First-principles data

| crystal | space group | case | method | remark | ΔE_sub [eV] |
|---|---|---|---|---|---|
| MgAu₁₄Cu | P4/mmm, no. 123 | Zn-on-Au substitution (Zn_Au) (site 4 of 5), 1 in every 28 substituted | LDA | doubtful: it includes the strain energy of another functional's geometry | -0.3 |
| Ga₅P₃Se₃ | Pm, no. 6 | Te-on-Se substitution (Te_Se) (2-fold site), 1 in every 9 substituted | PBEsol+D3 | doubtful: it includes the strain energy of another functional's geometry | 0.6 |
| Cu₄Zn₃ | I4/mmm, no. 139 | Mg-on-Zn substitution (Mg_Zn) (next to 6 Cu and 8 Zn), 1 in every 15 substituted | SG4 | doubtful: it includes the strain energy of another functional's geometry | 0.1 |
| InGa₃PAs₃ | P3m1, no. 156 | Se-on-P substitution (Se_P), 1 in every 4 substituted | PBEsol | doubtful | 0.1 |
| ZnGePAs | Cc | Te substituting for P, 1 in 8 | LDA | doubtful: it includes the strain energy of another functional's geometry | 1.0 |
| Co2Sn13 | P-1 | Pb substituting for Sn (site 1 of 7), 1 in 26 | MACE-MPA-0 (machine-learned potential) | - | 0.3 |
| Ca₃CoIn₃Sn₂ | P6̄2m, no. 189 | Mg-on-Sn substitution (Mg_Sn), 1 in every 6 substituted | HSE06 | - | 0.9 |
| chalcopyrite copper gallium diselenide | - | Hg-on-Ga substitution (Hg_Ga), 1 in every 8 substituted | r2SCAN+D3(BJ)-ATM | - | 1.5 |